{"formula": "CaRhAsO6", "sg": "P-31c", "xc": "DFT-HSE06", "electronic permittivity": 6.53, "refractive index": 2.56, "birefringence": 0.951, "reflectance below the gap": 0.191, "electronic polarisability [Å³ per formula unit]": 16.9}
{"formula": "Bi2S3", "sg": "R-3c", "case": "electrons in the conduction band", "xc": "r2SCAN+SOC", "remark": "The undoped crystal's own electrons and holes change the coefficient by 10 μV/K or more up to 10¹⁸ per cm³ at 600 K and up to 10¹⁹ at 900 K, and the second set's often at heavier doping and lower temperature too. Those values, of which some even have their sign reversed, hang on the gap, and on giving electrons and holes the same relaxation time. r2SCAN usually makes a gap too narrow. HSE06 gives these bands a gap of 0.86 eV", "highest power factor over relaxation time (300 K) [×10¹⁰ W/(m K² s)]": 16, "highest power factor over relaxation time (600 K) [×10¹⁰ W/(m K² s)]": 37, "highest power factor over relaxation time (900 K) [×10¹⁰ W/(m K² s)]": 48}